Simulation summary

| crystal | space group | functional | density [g/cm³] | cohesive energy [eV/atom] |
|---|---|---|---|---|
| LiN2Nb | P2/m | r2SCAN+rVV10 | 4.84 | 5.58 |